{"formula": "(101)-oriented alpha-cristobalite SiO2 with 4.9 Q3 Si-OH surface sites per nm²", "case": "band of the O-H stretch of weakly hydrogen-bonded OH bonded to Si (one mode per cell) at the reacting site before the step O-HfCl3* + NH3 → O-HfCl2(NH2)* + HCl (earlier: HfCl4 binds at O-H and loses Cl as HCl), simulation cell of 1.6 nm²", "xc": "rev-vdW-DF2", "mean length of the stretching bonds [Å]": 0.974}